Computed values

Q: What does r2SCAN give for a Zn atom (bonded to 4 O; 2.90 Å from the defect) at interstitial H (charge -1; as a hydroxyl; nearest metals Ga at 2.5 Å, Ga at 2.6 Å, Zn at 2.6 Å, Ga at 2.8 Å and Zn at 2.9 Å) in a-InGaZnO<sub>4</sub> model prepared by cooling at 270 K/ps (remark: not checked against measurements; a learned potential made the glass; it may ionize in a larger cell; metals trap two of the electrons, and in HSE06 such forms are almost never as stable as charge +1; without the cell's charged background, about 0.2 eV higher per unit of positive charge; with the core hole its sign may differ)?
A: The initial-state chemical shift of the Zn 1s binding energy from its mean in the defect-free film is 0.11 eV and the defect-induced initial-state shift in the Zn 1s binding energy of the same atom is 0.18 eV.